Within PET-OMat-S (machine-learned potential), ordered Na0.25Li0.75Cl [No. 221] is found to have a mixing enthalpy with respect to Fm-3m NaCl and Fm-3m LiCl of 32.20 meV atom⁻¹.